Simulation summary

formula  symmetry  theory  remark  ΔH$_{mix}$ relative to SbSBr (Pnma) and BiSBr (Pnma) [meV per atom]
Bi3SbS4Br4  Pm  PBE+D3  doubtful: it includes the strain energy of another functional's geometry  0.957